Calculated properties

Crystal	Symmetry	System	Method	Result
ZnCdMgTeO6	#146	-	EV93	average electron effective mass 0.29 m_0
ordered K0.75Rb0.25F	#65	-	DD-RSH-CAM	calculated E_gap 12.5 eV
AlCo2FeC	#123	(100) biaxial strain, ε = +1%	DFT-PBEsol	V/N 10 A^3/atom
Li4MgZn3As4	P-43m	-	SCAN	direction-averaged hole mass mh (harmonic mean) 0.194 m_0; E_mix (ref. LiMgAs and LiZnAs, both F-43m) 13.86 meV per atom